Relaxed structures from a DFT study of N on O's site near the interface of SiO2 on the polar faces of Al0.25Ga0.75N

They can include metastable forms and reference structures, such as a clean host or a free molecule. Learned potentials proposed many of the starting structures, and made any amorphous part.

A periodic cell (Al20Ga59H6N76O72Si33, charge -1), relaxed in HSE06:
266
Lattice="11.4786 0 0 -0.4415 11.4701 0 0.8757 -0.6175 24.9292" pbc="T T T"
N 2.286 8.839 0.446
N 8.48 7.182 0.488
N 4.607 11.06 0.59
N 9.385 4.159 0.681
N 6.224 4.894 0.742
N 3.28 5.717 0.717
N 0.146 6.446 0.702
N 5.408 7.931 0.687
N 1.018 3.394 0.847
N 10.741 9.564 0.841
N 7.767 10.32 0.843
N 1.864 0.413 0.869
N 10.355 1.136 0.928
N 7.206 1.905 0.866
N 4.116 2.695 0.952
Ga 8.012 5.41 1.25
Ga 10.279 7.713 1.233
Ga 4.078 9.297 1.22
Ga 3.728 0.848 1.316
Ga 11.137 4.7 1.336
Ga 1.905 7.033 1.267
Ga 7.203 8.511 1.308
Al 1.037 10.064 1.281
Ga 6.776 0.085 1.35
Ga 8.993 2.395 1.404
Ga 2.771 3.975 1.425
Al 5.003 6.173 1.376
Al 9.471 10.855 1.431
Al 0.576 1.656 1.457
Ga 5.891 3.171 1.499
N 8.014 5.453 3.232
N 1.953 7.015 3.248
N 10.254 7.721 3.204
N 7.138 8.485 3.249
N 4.087 9.228 3.215
N 1.084 9.983 3.193
N 6.753 0.09 3.293
N 3.709 0.857 3.281
N 0.609 1.647 3.314
N 8.953 2.409 3.34
N 11.15 4.695 3.275
N 4.986 6.221 3.272
N 9.425 10.795 3.299
N 5.888 3.209 3.406
N 2.789 4.003 3.353
Ga 1.932 0.329 3.872
Ga 10.304 1.126 3.917
Ga 4.101 2.659 3.945
Ga 1.011 3.442 3.939
Ga 9.372 4.214 3.918
Al 6.299 4.979 3.918
Al 3.242 5.753 3.91
Ga 0.145 6.484 3.873
Ga 8.493 7.225 3.891
Al 5.403 7.99 3.866
Al 2.364 8.76 3.881
Ga 10.763 9.502 3.855
Ga 7.638 10.275 3.908
Ga 4.553 11.022 3.917
Ga 7.188 1.876 3.962
N 1.917 0.34 5.81
N 10.295 1.115 5.841
N 6.299 4.977 5.805
N 3.209 5.759 5.807
N 0.164 6.456 5.838
N 8.499 7.252 5.835
N 5.391 8.028 5.772
N 2.38 8.74 5.801
N 10.752 9.511 5.794
N 7.164 1.841 5.888
N 4.089 2.654 5.878
N 0.974 3.451 5.861
N 9.419 4.221 5.855
N 7.596 10.31 5.853
N 4.573 11.009 5.874
Ga 8.957 2.401 6.441
Al 11.162 4.7 6.446
Al 1.904 6.985 6.423
Al 4.117 9.254 6.449
Ga 1.029 10.032 6.449
Ga 9.404 10.781 6.429
Al 6.743 0.087 6.476
Ga 3.676 0.844 6.475
Ga 0.592 1.628 6.452
Ga 5.873 3.191 6.487
Ga 2.756 3.962 6.46
Ga 8.054 5.469 6.507
Ga 4.987 6.25 6.505
Ga 10.279 7.744 6.456
Ga 7.151 8.512 6.496
N 8.951 2.389 8.344
N 11.163 4.668 8.32
N 1.903 6.965 8.321
N 9.404 10.763 8.347
N 6.736 0.104 8.36
N 3.648 0.888 8.423
N 0.625 1.586 8.378
N 5.839 3.232 8.43
N 2.785 3.922 8.391
N 8.003 5.449 8.444
N 10.248 7.766 8.393
N 4.146 9.23 8.356
N 1.031 10.092 8.405
N 5.033 6.247 8.491
N 7.106 8.485 8.451
Ga 10.282 1.097 8.942
Al 4.095 2.682 8.943
Ga 0.088 6.458 8.945
Ga 2.349 8.764 8.922
Al 1.917 0.376 9.016
Ga 7.189 1.907 9.014
Ga 1 3.385 9.04
Ga 9.388 4.169 8.998
Ga 3.247 5.689 9.039
Ga 7.637 10.288 9.009
Ga 4.543 11.038 9.017
Al 6.299 4.952 9.137
Ga 8.484 7.237 9.102
Ga 10.727 9.541 9.065
Al 5.396 8.011 9.15
N 10.279 1.103 10.81
N 4.065 2.722 10.783
N 1.949 0.39 10.948
N 7.229 1.91 10.937
N 9.399 4.127 10.883
N 0.122 6.475 10.86
N 2.31 8.701 10.86
N 7.67 10.298 10.916
N 0.965 3.296 10.981
N 3.172 5.729 11.02
N 8.5 7.239 11.033
N 10.761 9.576 11.043
N 4.504 11.018 10.995
N 6.293 4.932 11.093
N 5.312 8.079 11.125
Al 1.834 6.955 11.188
Ga 3.749 0.975 11.411
Ga 6.777 0.126 11.525
Ga 11.148 4.638 11.539
Ga 1.085 10.071 11.492
Al 0.473 1.526 11.57
Al 9.021 2.374 11.57
Ga 5.819 3.074 11.582
Ga 9.404 10.872 11.599
Ga 2.715 3.884 11.653
Ga 8.152 5.397 11.674
Ga 10.294 7.735 11.727
Ga 7.194 8.548 11.674
Al 3.914 9.333 11.673
Ga 4.957 6.22 11.791
O 11.722 0.722 13.112
O 5.145 2.043 13.052
O 2.799 9.649 13.146
H 2.79 3.78 13.176
H 10.528 7.862 13.24
O 6.867 -0.156 13.282
N 9.394 2.258 13.258
O 11.4 5.142 13.256
O 8.721 5.314 13.385
O 7.499 8.878 13.446
O 4.99 6.089 13.621
O 9.065 10.992 13.684
Si 10.316 1.104 13.913
Si 7.502 10.383 14.011
Si 10.104 5.208 14.199
Si 5.273 2.29 14.656
Si 3.064 9.264 14.735
O 6.414 3.451 14.833
O 3.331 7.689 14.805
Si 4.202 6.341 15
O 4.41 10.068 15.026
O 3.789 2.689 15.17
O 10.126 6.548 15.172
O 10.236 4.041 15.307
O 3.069 5.201 15.251
O 10.774 1.408 15.461
O 5.696 1.037 15.573
O 6.976 10.47 15.554
O 1.222 3.224 15.689
Si 2.747 3.726 15.828
O 1.883 9.556 15.814
Si 5.451 10.942 15.881
Si 11.132 2.907 15.989
O 7.819 5.552 15.956
Si 7.195 4.037 16.123
Si 9.008 6.648 16.306
O 5.142 6.502 16.353
O 8.665 8.239 16.556
O 10.924 9.662 16.684
O 8.21 2.959 16.767
O 6.029 4.216 17.244
Si 0.981 9.405 17.16
O 3.036 3.782 17.4
Si 9.479 9.378 17.382
O 5.027 10.621 17.402
O 10.707 2.977 17.575
Si 5.669 5.721 17.702
O 8.595 10.709 17.692
O 9.541 6.182 17.767
O 1.097 7.954 17.93
Si 9.162 2.926 18.085
O 1.461 10.548 18.23
O 6.988 6.251 18.538
Si 3.177 4.616 18.748
O 4.448 5.624 18.751
O 8.956 1.568 18.921
Si 8.508 5.752 18.934
O 9.898 8.896 18.878
Si 5.434 -0.426 18.95
Si 8.509 0.033 19.023
O 1.88 5.559 18.96
O 4.519 0.905 19.137
O 8.688 4.143 19.068
O 6.941 -0.023 19.296
Si 1.422 7.074 19.274
Si 1.713 -0.366 19.749
O 3.405 3.444 19.826
O 4.488 9.748 19.81
O 2.122 1.183 19.96
O 2.647 7.823 20.014
Si 3.6 1.866 20.08
Si 9.997 9.827 20.204
O 11.225 10.864 20.183
O 8.97 6.467 20.305
O 11.634 6.876 20.293
O 8.703 10.766 20.322
Si 3.299 9.12 20.718
O 2.174 10.275 20.801
Si 10.239 7.114 21.069
O 10.112 8.705 21.341
O 4.336 1.901 21.514
O 5.779 -0.248 22.11
O 3.644 8.673 22.25
Si 5.236 1.166 22.605
O 10.122 6.466 22.587
O 5.35 4.206 23.227
O 1.562 7.313 23.246
O 6.15 8.637 23.169
O 11.476 4.277 23.29
O 2.753 4.711 23.343
O 6.426 1.948 23.383
O 10.198 1.923 23.38
O 8.773 4.103 23.381
O 7.401 6.263 23.399
O 1.539 0.876 23.51
O 4.677 6.616 23.545
Ga 6.01 10.373 23.537
O 8.194 -0.561 23.582
O 8.731 8.336 23.56
Si 2.698 8.385 23.553
O 10.326 10.354 23.636
O 4.116 0.659 23.742
Ga 7.011 3.724 23.726
Ga 1.188 5.574 23.679
Si 8.957 6.753 23.678
O 2.001 9.866 23.677
Si 10.201 3.465 23.796
Si 4.201 5.084 23.847
Si 6.149 7.236 23.843
Ga 11.271 0.596 23.88
Si 2.708 -0.055 24.042
Si 8.855 9.858 24.007
H 8.041 1.257 24.773
H 1.921 2.757 24.753
H 11.564 9.045 24.751
H 5.086 2.114 24.87

A periodic cell (Al20Ga59H6N76O72Si33, charge +3), relaxed in HSE06:
266
Lattice="11.4786 0 0 -0.4415 11.4701 0 0.8757 -0.6175 24.9292" pbc="T T T"
N 8.495 7.176 0.497
N 2.306 8.832 0.475
N 4.627 11.061 0.618
N 9.405 4.153 0.712
N 3.297 5.709 0.743
N 0.167 6.442 0.735
N 5.421 7.929 0.713
N 6.24 4.887 0.774
N 1.886 0.408 0.898
N 7.226 1.899 0.908
N 1.035 3.385 0.88
N 10.756 9.56 0.874
N 7.784 10.319 0.878
N 10.37 1.13 0.967
N 4.136 2.686 0.983
Ga 10.295 7.708 1.242
Ga 4.096 9.297 1.23
Ga 3.748 0.841 1.331
Ga 8.03 5.405 1.256
Ga 1.928 7.027 1.282
Ga 7.219 8.508 1.316
Al 1.056 10.057 1.294
Ga 6.793 0.079 1.375
Ga 9.013 2.391 1.432
Ga 2.789 3.966 1.439
Ga 11.157 4.693 1.354
Al 5.02 6.168 1.391
Al 0.594 1.647 1.48
Ga 5.909 3.165 1.523
Al 9.487 10.85 1.46
N 10.274 7.713 3.236
N 4.109 9.22 3.246
N 1.101 9.972 3.227
N 6.776 0.078 3.34
N 3.728 0.844 3.315
N 11.169 4.681 3.309
N 8.036 5.441 3.26
N 5.007 6.211 3.3
N 1.975 7.002 3.28
N 7.161 8.477 3.278
N 9.443 10.785 3.344
N 0.624 1.632 3.353
N 8.974 2.396 3.389
N 5.909 3.196 3.445
N 2.808 3.987 3.383
Ga 1.952 0.317 3.877
Ga 10.323 1.112 3.942
Ga 1.031 3.429 3.949
Ga 9.392 4.206 3.929
Al 6.321 4.97 3.924
Al 3.264 5.738 3.913
Ga 0.168 6.471 3.872
Ga 8.511 7.212 3.892
Al 5.424 7.979 3.868
Al 2.387 8.747 3.886
Ga 10.782 9.491 3.868
Ga 7.661 10.262 3.924
Ga 4.572 11.009 3.926
Ga 7.208 1.863 3.981
Ga 4.118 2.645 3.951
N 1.939 0.327 5.84
N 6.324 4.964 5.834
N 3.235 5.737 5.83
N 5.418 8.013 5.797
N 2.408 8.721 5.83
N 10.769 9.501 5.844
N 10.315 1.092 5.907
N 7.187 1.826 5.941
N 4.107 2.633 5.91
N 0.994 3.427 5.894
N 9.44 4.204 5.895
N 0.187 6.433 5.866
N 8.517 7.232 5.861
N 7.624 10.294 5.915
N 4.596 10.995 5.917
Ga 8.979 2.393 6.442
Al 11.186 4.678 6.448
Al 1.929 6.963 6.412
Ga 10.3 7.716 6.434
Al 4.144 9.236 6.445
Ga 1.064 10.016 6.431
Al 6.76 0.07 6.481
Ga 3.695 0.827 6.473
Ga 0.623 1.609 6.456
Ga 5.884 3.182 6.469
Ga 2.776 3.944 6.452
Ga 8.077 5.452 6.509
Ga 5.008 6.236 6.492
Ga 7.173 8.486 6.489
Ga 9.426 10.762 6.459
N 1.935 6.934 8.333
N 6.751 0.087 8.42
N 0.648 1.555 8.428
N 8.969 2.377 8.395
N 5.849 3.219 8.448
N 2.801 3.894 8.407
N 11.188 4.633 8.354
N 10.269 7.73 8.395
N 4.188 9.209 8.384
N 1.08 10.07 8.414
N 3.664 0.859 8.465
N 8.033 5.429 8.487
N 5.058 6.232 8.511
N 7.133 8.459 8.491
N 9.425 10.746 8.475
Ga 10.319 1.118 8.918
Al 4.105 2.658 8.935
Ga 0.124 6.436 8.903
Ga 2.388 8.73 8.89
Al 1.942 0.339 9.037
Ga 7.183 1.916 8.951
Ga 1.037 3.36 9.041
Ga 9.417 4.166 8.993
Ga 3.28 5.656 9.02
Ga 10.817 9.47 8.998
Ga 7.617 10.242 8.987
Ga 4.539 11.011 8.992
Al 6.312 4.941 9.122
Ga 8.516 7.218 9.101
Al 5.424 7.98 9.157
N 4.073 2.69 10.787
N 0.158 6.463 10.833
N 2.376 8.653 10.834
N 10.285 1.121 10.897
N 7.229 1.911 10.942
N 9.437 4.082 10.943
N 1.96 0.349 11.02
N 0.98 3.25 11.019
N 3.204 5.684 11.026
N 10.855 9.517 11.017
N 7.649 10.28 11.036
N 6.309 4.911 11.098
Al 1.882 6.921 11.137
N 8.537 7.229 11.064
N 4.542 10.999 11.08
N 5.363 8.064 11.186
Ga 9.475 10.764 11.185
Ga 6.764 0.135 11.373
Al 8.981 2.359 11.397
Ga 3.761 0.965 11.459
Ga 11.223 4.661 11.48
Al 0.538 1.484 11.602
Ga 5.787 3.086 11.562
Ga 8.142 5.391 11.646
Ga 1.191 9.994 11.558
Ga 2.741 3.864 11.661
Ga 10.353 7.695 11.714
Al 3.936 9.285 11.656
Ga 4.963 6.192 11.802
Ga 7.222 8.486 11.757
O 5.168 1.936 13.029
O 2.614 9.734 13.074
O 11.579 0.736 13.195
H 2.827 3.706 13.182
O 11.395 5.193 13.205
H 10.558 7.864 13.234
N 8.956 1.385 13.28
O 7.958 0.719 13.404
O 8.679 5.166 13.362
O 5.024 6.073 13.631
O 7.616 8.725 13.571
Si 10.093 5.166 14.118
Si 10.43 0.606 14.29
O 9.285 10.624 14.506
Si 5.237 2.272 14.63
O 3.252 7.698 14.559
Si 2.978 9.275 14.634
O 6.363 3.463 14.737
Si 8.022 9.598 14.813
O 4.363 10.086 14.797
Si 4.133 6.38 14.936
O 10.186 3.777 14.952
O 3.78 2.668 15.194
O 3.044 5.202 15.196
O 10.103 6.446 15.159
O 5.773 0.979 15.437
O 10.76 1.379 15.63
O 1.2 3.235 15.611
O 6.81 10.312 15.56
Si 2.733 3.745 15.82
O 7.669 5.726 15.791
O 1.923 9.554 15.813
Si 5.31 10.885 15.829
Si 11.133 2.955 15.958
Si 7.062 4.189 16.01
Si 8.886 6.743 16.134
O 8.694 8.56 16.095
O 4.99 6.668 16.318
O 8.152 3.175 16.619
O 11.018 9.727 16.656
O 5.897 4.375 17.104
Si 1.066 9.415 17.194
Si 9.566 9.587 17.309
O 4.749 10.61 17.297
O 2.922 3.825 17.392
O 10.618 3.226 17.47
O 8.668 10.91 17.489
Si 5.503 5.851 17.657
O 9.279 6.592 17.663
O 1.086 7.958 17.916
Si 9.06 3.129 17.972
O 1.536 10.565 18.233
O 6.818 6.412 18.459
O 8.819 1.743 18.742
O 4.315 5.677 18.708
Si 8.463 0.18 18.848
Si 3.074 4.632 18.77
O 9.739 8.992 18.773
Si 5.338 -0.421 18.867
O 8.604 4.383 18.887
Si 8.344 5.983 18.869
O 6.901 -0.058 18.966
O 1.771 5.56 19.011
O 4.505 0.946 19.108
Si 1.373 7.101 19.305
Si 1.717 -0.356 19.76
O 3.379 3.455 19.809
O 4.444 9.777 19.775
O 2.115 1.191 19.968
O 2.615 7.841 20.008
Si 3.592 1.882 20.097
Si 9.903 9.924 20.132
O 8.668 10.948 20.148
O 11.197 10.863 20.061
O 8.858 6.616 20.237
O 11.527 6.998 20.249
Si 3.28 9.13 20.73
O 2.138 10.273 20.822
Si 10.138 7.207 21.049
O 9.95 8.807 21.265
O 4.351 1.909 21.509
O 5.809 -0.231 22.101
O 3.651 8.673 22.24
O 10.056 6.507 22.522
Si 5.249 1.173 22.616
O 5.373 4.228 23.236
O 6.138 8.648 23.197
O 11.458 4.328 23.308
O 1.586 7.306 23.259
O 10.223 1.934 23.401
O 6.43 1.957 23.403
O 8.785 4.124 23.417
O 2.767 4.688 23.37
O 7.389 6.268 23.413
O 1.553 0.867 23.542
Ga 6.027 10.388 23.545
O 8.213 -0.555 23.607
O 4.66 6.629 23.576
O 8.731 8.34 23.593
Si 2.728 8.372 23.569
O 4.133 0.653 23.748
Ga 7.022 3.728 23.747
Ga 1.216 5.571 23.706
Si 8.943 6.752 23.685
O 2.035 9.855 23.706
O 10.342 10.352 23.662
Si 10.215 3.476 23.819
Ga 11.284 0.598 23.912
Si 4.213 5.082 23.866
Si 6.141 7.243 23.863
Si 8.869 9.861 24.037
Si 2.728 -0.061 24.065
H 8.066 1.251 24.813
H 1.94 2.742 24.785
H 11.575 9.049 24.784
H 5.114 2.104 24.899

A periodic cell (Al20Ga59H6N76O72Si33, charge +3, net moment 2 μB), relaxed in HSE06:
266
Lattice="11.4786 0 0 -0.4415 11.4701 0 0.8757 -0.6175 24.9292" pbc="T T T"
N 8.497 7.162 0.489
N 2.309 8.816 0.468
N 4.627 11.047 0.613
N 9.408 4.138 0.705
N 3.3 5.694 0.736
N 0.169 6.426 0.728
N 5.422 7.913 0.706
N 6.243 4.871 0.769
N 1.89 0.395 0.891
N 7.229 1.883 0.903
N 1.038 3.37 0.875
N 10.758 9.544 0.867
N 7.783 10.304 0.875
N 10.372 1.116 0.963
N 4.14 2.669 0.978
Ga 8.033 5.39 1.249
Ga 10.297 7.691 1.234
Ga 4.098 9.281 1.224
Ga 3.75 0.825 1.329
Ga 11.16 4.678 1.348
Ga 1.93 7.011 1.275
Ga 7.22 8.491 1.31
Al 1.059 10.042 1.284
Ga 6.794 0.064 1.371
Ga 9.015 2.377 1.427
Ga 2.793 3.95 1.433
Al 5.023 6.151 1.385
Al 0.596 1.631 1.474
Ga 5.913 3.15 1.518
Al 9.489 10.835 1.452
N 10.277 7.692 3.229
N 4.113 9.201 3.242
N 1.105 9.953 3.218
N 6.778 0.059 3.336
N 3.733 0.825 3.313
N 0.628 1.614 3.347
N 11.172 4.662 3.303
N 8.039 5.422 3.255
N 5.011 6.191 3.295
N 1.978 6.982 3.273
N 7.164 8.458 3.272
N 9.446 10.766 3.337
N 8.976 2.378 3.384
N 5.913 3.176 3.441
N 2.813 3.968 3.377
Ga 1.955 0.296 3.869
Ga 10.326 1.094 3.933
Ga 4.123 2.627 3.947
Ga 1.036 3.411 3.942
Ga 9.395 4.187 3.925
Al 6.325 4.95 3.92
Al 3.268 5.718 3.908
Ga 0.171 6.452 3.866
Ga 8.515 7.192 3.887
Al 5.428 7.959 3.862
Al 2.39 8.726 3.878
Ga 10.785 9.47 3.858
Ga 7.664 10.242 3.918
Ga 4.577 10.989 3.923
Ga 7.211 1.844 3.978
N 1.944 0.303 5.832
N 6.33 4.939 5.832
N 3.24 5.715 5.826
N 5.424 7.988 5.792
N 2.411 8.697 5.821
N 10.773 9.476 5.832
N 10.319 1.072 5.897
N 7.191 1.802 5.94
N 4.114 2.612 5.906
N 1.001 3.407 5.887
N 9.444 4.181 5.892
N 0.19 6.411 5.861
N 8.522 7.208 5.858
N 7.627 10.27 5.909
N 4.602 10.971 5.917
Ga 0.628 1.589 6.444
Ga 8.984 2.369 6.44
Ga 2.782 3.922 6.449
Al 11.19 4.655 6.443
Al 1.933 6.938 6.407
Ga 10.304 7.694 6.432
Al 4.147 9.209 6.435
Ga 1.067 9.99 6.422
Ga 9.432 10.739 6.445
Al 6.767 0.046 6.479
Ga 3.699 0.806 6.463
Ga 5.891 3.158 6.471
Ga 8.082 5.429 6.509
Ga 5.014 6.211 6.489
Ga 7.179 8.461 6.484
N 11.192 4.608 8.348
N 1.939 6.905 8.327
N 6.761 0.057 8.431
N 0.657 1.534 8.411
N 8.976 2.35 8.395
N 2.811 3.868 8.405
N 10.273 7.707 8.395
N 4.189 9.175 8.373
N 1.081 10.04 8.403
N 9.433 10.721 8.45
N 3.669 0.835 8.457
N 5.86 3.189 8.454
N 8.038 5.401 8.488
N 5.067 6.204 8.509
N 7.141 8.431 8.488
Ga 10.332 1.086 8.907
Al 4.115 2.632 8.937
Ga 0.127 6.41 8.901
Ga 2.388 8.701 8.883
Al 1.942 0.31 9.013
Ga 7.195 1.89 8.959
Ga 1.043 3.338 9.034
Ga 9.424 4.14 8.994
Ga 3.287 5.631 9.016
Ga 10.815 9.451 9
Ga 7.643 10.209 8.977
Ga 4.535 10.976 8.964
Al 6.319 4.912 9.13
Ga 8.521 7.189 9.103
Al 5.431 7.953 9.153
N 4.09 2.656 10.794
N 0.161 6.433 10.832
N 2.373 8.623 10.826
N 10.313 1.091 10.866
N 9.44 4.048 10.943
N 1.961 0.314 10.985
N 7.25 1.857 10.98
N 0.99 3.23 11.013
N 3.213 5.659 11.02
N 10.851 9.499 11.016
N 7.666 10.245 11.038
N 6.313 4.877 11.106
Al 1.885 6.89 11.131
N 8.541 7.196 11.067
N 4.533 10.961 11.055
N 5.368 8.04 11.179
Ga 9.482 10.758 11.239
Ga 6.758 0.069 11.289
Ga 3.748 0.922 11.405
Al 9.018 2.309 11.387
Ga 11.223 4.633 11.491
Al 0.555 1.458 11.572
Ga 5.802 3.051 11.595
Al 3.932 9.251 11.648
Ga 1.188 9.967 11.551
Ga 2.751 3.84 11.658
Ga 8.147 5.356 11.654
Ga 10.359 7.672 11.709
Ga 4.967 6.168 11.805
Ga 7.227 8.453 11.759
O 5.216 1.963 13.07
O 2.606 9.725 13.058
O 11.625 0.697 13.16
H 2.832 3.706 13.18
O 11.373 5.177 13.214
H 10.576 7.857 13.223
N 9.122 1.663 13.379
O 8.667 5.142 13.376
O 5.015 6.107 13.636
O 7.609 8.719 13.572
O 8.072 1.751 13.99
Si 10.077 5.191 14.139
Si 10.459 0.654 14.238
O 9.221 10.707 14.404
O 3.277 7.745 14.592
Si 2.966 9.314 14.635
Si 5.21 2.329 14.662
O 6.264 3.572 14.807
Si 8.003 9.643 14.781
O 4.321 10.174 14.791
Si 4.131 6.405 14.947
O 10.187 3.877 15.067
O 10.059 6.523 15.121
O 3.725 2.695 15.171
O 3.022 5.241 15.183
O 5.721 1.056 15.516
O 6.792 10.414 15.47
O 10.794 1.407 15.591
O 1.188 3.28 15.668
Si 2.721 3.788 15.827
O 7.646 5.771 15.809
O 1.89 9.585 15.798
Si 5.29 10.948 15.823
Si 11.126 2.977 15.999
Si 7.037 4.237 16.061
Si 8.86 6.797 16.123
O 8.665 8.633 16.084
O 4.979 6.669 16.34
O 8.135 3.207 16.629
O 10.988 9.777 16.651
O 5.923 4.413 17.208
Si 1.038 9.445 17.183
Si 9.537 9.641 17.311
O 4.778 10.601 17.295
O 2.977 3.881 17.389
O 10.601 3.177 17.517
O 8.639 10.965 17.498
Si 5.496 5.895 17.704
O 9.265 6.657 17.651
O 1.056 7.983 17.898
Si 9.033 3.154 17.989
O 1.521 10.582 18.231
O 6.811 6.49 18.479
O 8.752 1.788 18.782
Si 3.079 4.666 18.781
O 4.309 5.728 18.76
O 9.717 9.038 18.77
Si 5.328 -0.414 18.864
Si 8.438 0.216 18.873
O 8.603 4.439 18.873
Si 8.338 6.039 18.862
O 6.884 -0.053 19.003
O 1.76 5.581 18.994
O 4.488 0.953 19.087
Si 1.354 7.122 19.284
Si 1.711 -0.337 19.76
O 3.372 3.472 19.809
O 4.427 9.784 19.767
O 2.111 1.209 19.968
O 2.593 7.863 19.988
Si 3.59 1.896 20.086
Si 9.895 9.955 20.137
O 11.192 10.889 20.065
O 9.108 -0.483 20.163
O 8.851 6.658 20.236
O 11.515 7.018 20.235
Si 3.265 9.139 20.722
O 2.13 10.29 20.823
Si 10.136 7.232 21.047
O 9.952 8.832 21.265
O 4.362 1.908 21.493
O 5.806 -0.241 22.096
O 3.643 8.664 22.226
O 10.059 6.513 22.513
Si 5.248 1.166 22.605
O 5.375 4.218 23.229
O 6.13 8.637 23.194
O 11.456 4.32 23.299
O 1.587 7.293 23.253
O 6.431 1.945 23.395
O 10.224 1.922 23.395
O 8.787 4.116 23.411
O 2.768 4.673 23.364
O 7.388 6.256 23.404
O 1.551 0.853 23.537
Ga 6.025 10.379 23.539
O 8.211 -0.567 23.603
O 4.658 6.617 23.569
O 8.723 8.329 23.589
Si 2.73 8.358 23.56
O 4.129 0.65 23.735
Ga 7.024 3.715 23.74
Ga 1.218 5.558 23.698
Si 8.943 6.741 23.677
O 2.038 9.842 23.703
O 10.341 10.339 23.663
Si 10.216 3.464 23.813
Ga 11.283 0.586 23.908
Si 4.214 5.069 23.86
Si 6.14 7.23 23.857
Si 8.867 9.849 24.035
Si 2.73 -0.073 24.058
H 8.068 1.235 24.808
H 1.943 2.727 24.78
H 11.576 9.032 24.777
H 5.118 2.083 24.894
